Calculated properties

HSE06 run on CdHg4S3Te2 (space group R3m) finished: ΔHf = -0.28 eV atom⁻¹
LDA run on Sr₄N₂HI (space group #166) (remark: doubtful: it includes the strain energy of another functional's geometry) finished: ΔHf = -1.14 eV atom⁻¹
PBEsol run on SnAl₂ZnN₄ (space group #82) finished: ΔHf = -0.78 eV atom⁻¹
r2SCAN+SOC run on YLuRu4Ge2Si2 (space group Amm2) finished: ΔHf = -0.82 eV atom⁻¹